DFT results

When the gas-phase reaction ReCl6 → ReCl5 + Cl is calculated with ωB97M(2)//PBE0-D3(BJ) (remark: spin-orbit coupling is treated only roughly), the BDE at 298 K is 124.3 kJ mol⁻¹. When the gas-phase reaction B(NEt2)3 → B(NEt2)2 + NEt2 is calculated with ωB97M-V//PBE0-D3(BJ) (remark: not checked against measurements), the BDE at 298 K is 459.0 kJ mol⁻¹, the G(products) − G(reactants) at 298 K and 1 bar is 390 kJ mol⁻¹, the G(products) − G(reactants) at 500 K and 1 bar is 341 kJ mol⁻¹ and the G(products) − G(reactants) at 700 K and 1 bar is 292 kJ mol⁻¹.